Calculated properties

* Ba3RuN3 (P63/m), (0001) surface, 8.2 Å film: DFT (LDA) mean density of states in a window of roughly ±0.2 eV centred on E$_{F}$ 1.086 states/eV per atom
* NbV$_{6}$Mo$_{2}$, (001) surface slab, slab thickness of about 9 Å, surface indexed in the ordered cell: vdW-DF-cx mean density of states in a window of roughly ±0.2 eV centred on E$_{F}$ 1.372 states/eV per atom
* MnCo$_{5}$Ga$_{2}$ (I4/mmm, no. 139), (100) facet, slab thickness = 6.0 Å: HISS mean density of states in a window of roughly ±0.2 eV centred on E$_{F}$ 0.196 states/eV per atom, spin polarisation of the electronic states near the Fermi level 21.48 %, max. atomic spin moment m$_{s}$ 4.158 μB
* In$_{3}$Se$_{2}$ (Fdd2, no. 43): DFT-PBEsol mean density of states in a window of roughly ±0.2 eV centred on E$_{F}$ 0.200 states/eV per atom, Hill-averaged shear modulus G$_{H}$ 14.53 GPa, VRH Young's modulus 38.88 GPa, Poisson's ratio (Hill) 0.338, longitudinal sound velocity v$_{l}$ (polycrystalline) 2.988 km/s, aggregate shear-wave velocity V$_{S}$ 1.477 km/s
* Sr6GeN2 (C2/m), (010) surface, 10.5 Å film: r²SCAN+SOC mean density of states in a window of roughly ±0.2 eV centred on E$_{F}$ 0.494 states/eV per atom
* HfTiAsP (P-3m1, no. 164), (11-20) facet, slab thickness = 3.6 Å: DFT-HSE06 mean density of states in a window of roughly ±0.2 eV centred on E$_{F}$ 0.343 states/eV per atom
* YSc$_{2}$N (R-3m, no. 166), (11-20) facet, slab thickness = 4.9 Å: DFT-HSE06 mean density of states in a window of roughly ±0.2 eV centred on E$_{F}$ 0.663 states/eV per atom
* CoAg3Cu2 (P3m1), (11-20) surface, 4.1 Å film: BEEF-vdW (remark: doubtful) mean density of states in a window of roughly ±0.2 eV centred on E$_{F}$ 0.520 states/eV per atom
* V$_{2}$Pt (I4/mmm, no. 139): HSE12 mean density of states in a window of roughly ±0.2 eV centred on E$_{F}$ 0.719 states/eV per atom, Fermi-surface average of v$_{F}$ 4.693 10⁵ m/s
* Sr$_{4}$Ag (I4/m, no. 87), (101) facet, slab thickness = 11.2 Å: DFT-HSE06 mean density of states in a window of roughly ±0.2 eV centred on E$_{F}$ 0.957 states/eV per atom
* NbW$_{4}$Mo (Amm2, no. 38), (110) facet, slab thickness = 7.8 Å: DFT-r2SCAN mean density of states in a window of roughly ±0.2 eV centred on E$_{F}$ 0.755 states/eV per atom
* PdAu$_{2}$Sn$_{2}$ (C2/c, no. 15), (001) facet, slab thickness = 13.1 Å: rev-vdW-DF2 mean density of states in a window of roughly ±0.2 eV centred on E$_{F}$ 0.411 states/eV per atom